Calculated properties

With r2SCAN+rVV10 with HSE06 band edges + a hydrogenic model with r2SCAN's band mass, we obtain for the Si_{Al} defect in ordered AlSb0.75As0.25 in P-43m (atomically ordered alloy, growth limit most favourable to defect formation, silicon and aluminum chemical potentials of 0 and -0.48 eV, respectively, measured from the elements) (remark: not checked against measurements) a formation energy at the VBM for charge state 0 of 1.40 eV.
Calculations on a Zn atom (bonded to 4 O; 3.81 Å from the defect) (the higher in shift of 2 such) at an O vacancy (charge 0; the missing O was bonded to 2 Ga and 1 Zn; nearest metals Ga at 1.5 Å, Ga at 1.6 Å, Zn at 1.9 Å, Ga at 3.5 Å and Zn at 3.5 Å) in amorphous In-Ga-Zn oxide (In:Ga:Zn = 1:3:2) with DFT (r2SCAN) (remark: not checked against measurements; a learned potential made the glass; with the core hole its sign may differ) yield an initial-state ΔBE(Zn 1s) vs. the Zn mean in the defect-free film of 0.18 eV and a defect-induced initial-state shift in the Zn 1s binding energy of the same atom of 0.09 eV.
Calculations on a single adatom of In on a one-layer-thick WSe2 sheet with rev-vdW-DF2 (remark: the same calculation in r2SCAN+rVV10 missed its lab check on metal adatoms) yield a ΔE_ads from the free atom (negative = exothermic) of -0.941 eV.
With DD-PBE0 on HSE06 geometries, we obtain for the Ge_{Al}-Y_{Al} associate in aluminum nitride (AlN) (charge 0, spin 1/2, about C1 symmetry, nucleus: Al with 4 N at 1.87 to 1.90 Å, 3.17 Å from the atom with the most spin) (remark: this charge is never the stable one) a ²⁷Al quadrupolar coupling constant of -1.95 MHz and a spin-up minus spin-down electron count in the atom's Voronoi cell of 0.011 electrons.
With DFT (PBEsol), we obtain for the band of the Si-O stretch of OH bonded to Si (the lower in wavenumber of 2 such; one mode per cell) at the reacting site after the step O-H* + SiMe3(NMe2) → O-SiMe3* + HNMe2 on α-quartz SiO2(0001) with a geminal silanol density of 9.7 nm⁻² (lateral cell size 1.4 nm²) (remark: such values missed their lab check in r2SCAN+rVV10; the product may have lower forms; less sure, as it couples to atoms that were held) a harmonic frequency of 946 cm-1.
With DFT (r2SCAN), we obtain for an O atom (bonded to 4 In; 3.11 Å from the defect) at interstitial H (charge -1; as H on metal; nearest metals In at 1.8 Å, In at 2.1 Å, In at 2.3 Å, In at 2.8 Å and In at 3.5 Å) in amorphous In-Ga oxide (In:Ga = 3:1) (remark: such values missed their lab check; a learned potential made the glass; usually not the lowest form at this charge) an oxygen-17 quadrupolar coupling C_Q of 2.52 MHz and an EFG tensor asymmetry of 0.70.
With DFT (r2SCAN), we obtain for an O atom (bonded to 3 In and 1 Zn; 3.39 Å from the defect) at an O vacancy (charge 0; the missing O was bonded to 1 In and 3 Zn; nearest metals In at 2.1 Å, Zn at 2.2 Å, Zn at 2.5 Å, Zn at 2.7 Å and Zn at 3.1 Å) in amorphous In-Zn oxide (In:Zn = 1:5) (remark: such values missed their lab check; a learned potential made the glass; it may ionize in a larger cell; the sign means little, as η is near 1) an oxygen-17 quadrupolar coupling C_Q of 2.43 MHz and an EFG tensor asymmetry of 0.93.
Calculations on the band of the bend of OH bonded to two Al (the higher in wavenumber of 2 such; 5 modes per cell) at the reacting site before the step O-H* + RuCp2 → O-Ru(C5H5)* + CpH on hydroxylated α-Al2O3(0001) surface with 15.3 bridging OH groups per nm² (lateral cell size 1.4 nm²) with DFT (PBEsol) (remark: such values missed their lab check in r2SCAN+rVV10) yield an intensity-weighted band center in the harmonic approximation of 910 cm-1.
Calculations on a germanium dangling bond back-bonded to three germanium atoms near the interface of GeO2 with Ge(001) (1.5 Å into the Ge from interface 2, total charge 0, reaction: Ge-H + H′2 → Ge-H′ + HH′) with HISS + transition-state theory with a kT/h prefactor (remark: one path at one site in one model; more than one step, with one saddle converged; not checked against measurements) yield a common logarithm of the forward rate coefficient in s⁻¹, with zero-point correction, at 125 °C of -14.6, a common logarithm of the forward rate coefficient in s⁻¹, with zero-point correction, at 400 °C of -3.1, a log10(k_reverse [s⁻¹]) at 125 °C, incl. ZPE of -14.7 and a log10(k_reverse [s⁻¹]) at 400 °C, incl. ZPE of -3.2.
Calculations on an O atom (bonded to 3 In; 3.81 Å from the defect) at interstitial H (charge -1; as H on metal; nearest metals In at 1.8 Å, In at 2.1 Å, Zn at 3.0 Å, In at 3.1 Å and In at 3.4 Å) in a-InGaZnO (In:Ga:Zn = 4:1:1) with HSE06 on r2SCAN geometries (remark: such values missed their lab check; a learned potential made the glass; usually not the lowest form at this charge) yield an oxygen-17 quadrupolar coupling C_Q of 3.63 MHz.
Calculations on oxygen vacancy near the a-La2O3/a-HfO2 interface (site in the amorphous La2O3 film, 4.5 Å off interface 2, CN = 4 (La)) with hybrid DFT (HSE06) (remark: one site in one model; not converged with the cell's size; a lower structure may be missing; this method missed its lab check) yield an effective correlation energy U for defect charge q = +1 of 0.86 eV.
With binary-encounter-Bethe (BEB) theory on G0W0 levels//ωB97X-D3(BJ), we obtain for gaseous OsBr4 (name: osmium tetrabromide) (remark: not checked against measurements; a ground state's spin is unsure) a total electron ionization cross section at 70 eV of 23.2 Å², a total electron ionization cross section at 100 eV of 21.8 Å², a total electron ionization cross section at 200 eV of 16.4 Å², a total electron ionization cross section at 500 eV of 9.30 Å² and a total electron ionization cross section at 1000 eV of 5.55 Å².
With transition-state theory on r2SCAN+rVV10, we obtain for the ligand transfer F* + SiHCl(CH3)2 → Cl* + SiHF(CH3)2, which hands Cl to a top Ga atom (originally bonded to 5 F) on amorphous form of GaF3 (lateral cell area of 1.39 nm²) (remark: this method missed its lab check on barriers; one site of one small amorphous model) a log10 r (r in s⁻¹ per free site) from the gas phase at 1 Torr, 150 °C of 3.9, a log10 r (r in s⁻¹ per free site) from the gas phase at 1 Torr, 250 °C of 3.2, a log10 r (r in s⁻¹ per free site) from the gas phase at 1 Torr, 350 °C of 2.7, a log10 k_ads→TS (s⁻¹) at 150 °C, adsorbed state as reactant of 9.1, a log10 k_ads→TS (s⁻¹) at 250 °C, adsorbed state as reactant of 9.7 and a log10 k_ads→TS (s⁻¹) at 350 °C, adsorbed state as reactant of 10.1.
With DFT (r2SCAN), we obtain for an In atom (bonded to 5 O; 3.89 Å from the defect) at an O vacancy holding one H (charge +1; as H on metal; the missing O was bonded to 1 In and 2 Ga; nearest metals In at 1.6 Å, Ga at 1.9 Å, Ga at 3.2 Å, In at 3.2 Å and Ga at 3.3 Å) in amorphous In-Ga oxide (In:Ga = 2:1) (remark: such values missed their lab check, which had only other elements; a learned potential made the glass; includes a lasting rearrangement of the glass) a quadrupole coupling constant C_Q of ¹¹⁵In of 136 MHz and an EFG tensor asymmetry of 0.54.
Calculations on a free-standing (0001) film of 4 cation layers cut from hexagonal (P-3m1) La2O3 (hkl for a 3.9 × 3.9 × 6.1 Å cell, 2×2 in-plane cell, +3 HF per face per 53 Å²) with r2SCAN+rVV10 (remark: not checked against measurements; the film left that phase as it relaxed, and what it became depends on the search; the phase may yet survive in DFT) yield a cation-plane spacing d(1–2), numbered from the outermost plane, mean of top and bottom of 3.319 Å and a cation-plane spacing d(2–3), numbered from the outermost plane, mean of top and bottom of 3.154 Å.
Calculations on the As_{Te}-P_{Te} associate in cadmium telluride (CdTe) (in the q = +2 charge state) with DFT (r2SCAN) (remark: such values missed their lab check, which had only other elements) yield an initial-state chemical shift of the tellurium 3d binding energy, referenced to the perfect lattice, for the atom with the higher value of 2 distinct kinds lying 5.7 Å from the centre of the defect of 0.39 eV, an initial-state Cd 3d BE shift vs. pristine bulk (one atom, 5.7 Å from defect center) of 0.79 eV, an initial-state Te 3d BE shift vs. pristine bulk (one atom, 5.8 Å from defect center) of 0.52 eV, an initial-state Cd 3d BE shift vs. pristine bulk (one atom, 5.8 Å from defect center) of 0.81 eV and an initial-state Te 3d BE shift vs. pristine bulk (one atom, 6.4 Å from defect center) of 0.54 eV.
With hybrid DFT (HSE06), we obtain for an N vacancy with added Cl near the interface of Al2SiO5 on GaN(0001) (1.5 Å into the GaN from interface 1, the Ga face, (0001), of GaN against Al2SiO5) (remark: one site in one model; the defect moves or rebonds away from this site; includes a wider rearrangement of the stack; not checked against measurements) a ΔE_rxn for passivation at EF = (EC + EV)/2 of GaN (molecular Cl2 reservoir, negative = exothermic) of 0.43 eV and a HCl-based passivation reaction energy with 1/2 H2 by-product (negative if exothermic), Fermi energy at mid-gap of GaN of 1.41 eV.
With DFT (PBEsol), we obtain for a lone Ni atom adsorbed on Ru(0001) with both in-plane lattice constants expanded by 3% (remark: not checked against measurements) a lowest hopping diffusion barrier of 0.409 eV.
Calculations on an In atom (with a share of the trapped electrons; neighbours O at 2.13, 2.15 and 2.16 Å; nearest metal Ga at 2.64 Å; 1.73 Å from the defect) at an O vacancy with one H 2.3 Å away (charge -1; as H on metal; the missing O was bonded to 1 In and 2 Ga; the metals nearest to the vacant site are Ga at 1.7 Å, In at 1.7 Å, Ga at 2.2 Å, Zn at 3.2 Å and In at 3.2 Å) in a-InGaZnO (In:Ga:Zn = 2:1:1) with DFT (r2SCAN) (remark: not checked against measurements; a learned potential made the glass; it may ionize in a larger cell; metals trap two of the electrons, and in HSE06 such forms are almost never as stable as charge +1; without the cell's charged background, about 0.2 eV higher per unit of positive charge; with the core hole its sign may differ) yield an initial-state ΔBE(In 1s) vs. the In mean in the defect-free film of 0.17 eV and a defect-induced initial-state shift in the In 1s binding energy of the same atom of 0.12 eV.
With PBEsol (partly with r2SCAN force constants) + T-matrix and Boltzmann transport, we obtain for the Cl_{C} defect in 3C-silicon carbide in F-43m (1 × 10²⁰ cm⁻³ defects in the +2 charge state, 1 unpaired electron each, excluding scattering by free carriers) (remark: the same calculation in r2SCAN missed its lab check on dopants that give free carriers; the defect's scattering is probably a little low; leaves out scattering by the defect's spin or reorientation; may not be converged in the phonon mesh; from a small supercell, whose images affect the defect strongly) a lattice thermal conductivity (T = 300 K, boundary mean free path Λb = 20 nm) of 28.1 W/m·K, a lattice thermal conductivity (T = 300 K, boundary mean free path Λb = 100 nm) of 59.2 W/m·K and a lattice thermal conductivity (T = 300 K, boundary mean free path Λb = 1000 nm) of 105 W/m·K.
With rev-vdW-DF2, we obtain for an ordered monolayer of the phosphonic acid C12H27O3P (R-PO(OH)2 → RPO3H* + H*, R = dodecyl, H* on a surface anion) on bare β-Ga2O3(010) (4.37 molecules per nm², 3 per cell) (remark: this kind of calculation missed its lab check; such tilts were far too large; protons moved, so the layer isn't quite the equation's product) an avg. tail tilt vs. surface normal of 37.7 °.
With r2SCAN + transition-state theory with a kT/h prefactor, we obtain for an O vacancy near the SiO2/Si0.75Ge0.25(001) interface, with Si0.75Ge0.25 strained to Si (5.7 Å into the amorphous SiO2 from interface 1, total charge 0, reaction: Si-Si + HCl → Si-Cl + H-Si) (remark: one path at one site in one model; an end point may not be fully relaxed; may include a change elsewhere in the stack; more than one step, with one saddle converged; not checked against measurements) a log10(k_reverse [s⁻¹]) at 125 °C, incl. ZPE of -19.5 and a log10(k_reverse [s⁻¹]) at 400 °C, incl. ZPE of -6.1.
With rev-vdW-DF2//r2SCAN+rVV10, we obtain for the reaction P(SiH3)3(g) → P(SiH3)2* + SiH3* (dissociative adsorption; P(SiH3)2 goes to the Si adatom and SiH3 to the Si rest atom) at an adatom and the nearest rest atom (bare Si and bare Si) on clean Si(111)-2×2 with adatoms (1.54 nm² cell) (remark: r2SCAN+rVV10 missed its lab check on barriers; a spin crossing wasn't calculated) an ETS − E(separated reactants) of -0.81 eV and an activation energy of the reverse reaction of 1.46 eV.
With DD-RSH-CAM, we obtain for the La_{Al} defect in ordered AlSb0.5As0.5 in P-4m2 (atomically ordered alloy) (remark: this charge state isn't settled) a shortest La–As bond length, q = +1 of 2.83 Å, a displacement of La from the lattice site in charge state +1 of 1.11 Å, a shortest La–As bond length, q = 0 of 2.84 Å and a displacement of La from the lattice site in charge state 0 of 0.93 Å.